Computed values

Calculations on hexagonal GaSb<sub>2</sub>Zr<sub>6</sub> in P-62m with HISS yield a D(E) averaged from about 0.4 eV below to about 0.4 eV above E<sub>F</sub> of 0.291 states/eV per atom.

With DFT (PBEsol), we obtain for tetragonal CuNiPd(110) in I4mm (slab thickness = 7.5 Å) a magnetic moment of 0.28 μB per atom.

Calculations on Cu-site Li (4-fold site) in orthorhombic Cu<sub>3</sub>GaGe<sub>4</sub>Y<sub>2</sub> in C222 (1 of 9 replaced) with DFT (PBEsol) yield a substitution energy of -0.48 eV.

Calculations on tetragonal Ga<sub>5</sub>Mn<sub>2</sub>Ti(100) in I4/mmm (slab thickness = 5.7 Å) with vdW-DF-C09 yield a workfunction of 4.38 eV.

With mBEEF, we obtain for monoclinic CuF<sub>6</sub>Zr(001) in C2/m (slab thickness = 12.4 Å) an ionization energy of 8.42 eV.

With vdW-DF, we obtain for BaMgO2 in Pnma a direction-averaged hole mass m<sub>h</sub> (harmonic mean) of 1.450 m_e.

With DFT (PBEsol), we obtain for Sn-site Bi (site 3 of 7) in monoclinic Ge<sub>3</sub>Si<sub>4</sub>Sn<sub>7</sub> in Cm (1 of 21 replaced) a D(E) averaged from about 0.4 eV below to about 0.4 eV above E<sub>F</sub> of 0.249 states/eV per atom.

Calculations on the (11-20) surface of Ta2WMoC4 in P3m1 (7.4 Å film) with DFT (r2SCAN) yield a mean nearest-neighbour (NN) spacing of 2.115 angstrom, a vertical distance between the film's topmost and bottommost nuclei of 5.859 angstrom and a min. internuclear distance of 2.005 angstrom.

With DFT (r2SCAN), we obtain for a neutral Ti interstitial (Ti<sub>i</sub>) in rubidium lithium titanium chloride (Rb<sub>2</sub>LiTiCl<sub>6</sub>) in P-3m1 (relative to the pure elements, supercell of 30 atoms) a formation enthalpy of 1.32 eV.

With rev-vdW-DF2, we obtain for tetragonal Au<sub>2</sub>CuPd<sub>5</sub> in I4/mmm (remark: doubtful: it includes the strain energy of another functional's geometry) an enthalpy of formation of -0.07 eV atom⁻¹.

Calculations on Mo-site Mg in scheelite-type BaMoO<sub>4</sub> in I4<sub>1</sub>/a (1 of 4 replaced) with DFT (PBEsol) yield a mean dopant–neighbour distance over the 4 closest atoms of 2.020 angstrom and a relative variation of the volume per atom of -2.421 %.

With DFT (PBEsol), we obtain for tetragonal AlPd<sub>8</sub>(001) in I4/mmm (slab thickness = 3.9 Å) a workfunction of 5.12 eV.

With DFT (LDA), we obtain for Tl-site In in trigonal Br<sub>6</sub>GeScTl in P312 (1 of 6 replaced) (remark: doubtful: it includes the strain energy of another functional's geometry) a substitution energy of 0.35 eV.

With DFT (PBEsol), we obtain for a neutral Cu antisite on the Al site (5-fold site) in tetragonal Al<sub>3</sub>CuLa<sub>2</sub>Zn<sub>4</sub> in P-4m2 (30-atom supercell) a D(E) averaged from about 0.4 eV below to about 0.4 eV above E<sub>F</sub> of 0.539 states/eV per atom.

With r2SCAN+rVV10, we obtain for a neutral Pt interstitial in monoclinic PtS<sub>6</sub>SnTi in Cm (27-atom supercell) a largest host-atom relaxation distance of 0.317 angstrom.

Calculations on the (110) surface of Y3Pt2Ni in P4/mmm (12.1 Å film) with r2SCAN+rVV10 yield a surface energy of 1.32 J/m2.

Calculations on trigonal HKNaP in P3m1 with hybrid DFT (HSE06) yield a computed max. energy gap near E<sub>F</sub> of 1.851 eV and a computed occupied-unoccupied gap of 1.851 eV.

Calculations on rhombohedral CaHSbZn(11-20) in R-3m (slab thickness = 4.3 Å) with HISS+SOC yield an ionization energy of 5.33 eV.

Calculations on wurtzite MgS in P6<sub>3</sub>mc with hybrid DFT (HSE06) yield an a-axis lattice constant of 4.027 angstrom, a length of lattice vector c of 6.448 angstrom, a density ρ of 2.067 g/cm^3, a mean nearest-neighbour (NN) spacing of 2.449 angstrom and a min. internuclear distance of 2.449 angstrom. Measurements on MgS (cubic, Fm-3m) find a density of 2.68 g/cm³ (theoretical density).

Calculations on a neutral Ti-site vacancy (site 2 of 3) in monoclinic HfN<sub>5</sub>Ti<sub>3</sub>V in Cm (30-atom host supercell, chemical potentials taken from the elemental phases) with DFT (r2SCAN) (remark: doubtful: the cells may be in different spin or electronic states, so their differences needn't come from the stated change) yield a formation enthalpy of 2.00 eV.

With DFT (r2SCAN), we obtain for a neutral vanadium-site vacancy (next to 2 Ti) in tetragonal Sn<sub>2</sub>TiV<sub>5</sub> in P-4m2 (32-atom host supercell, chemical potentials taken from the elemental phases) a formation enthalpy of 1.13 eV.

Calculations on the (110) surface of Ta8Ru in I4/mmm (6.9 Å film) with BEEF-vdW yield a computed bandgap energy of 0.00 eV.

With HSEsol, we obtain for a neutral interstitial C atom in tetragonal NbTiZn<sub>2</sub> in P4/mmm (32-atom supercell) a D(E) averaged from about 0.4 eV below to about 0.4 eV above E<sub>F</sub> of 0.460 states/eV per atom.

Calculations on tetragonal Cl<sub>4</sub>Cs<sub>2</sub>O<sub>2</sub>Os(100) in I4/mmm (slab thickness = 10.8 Å) with hybrid DFT (HSE06) yield an ionization energy of 6.87 eV.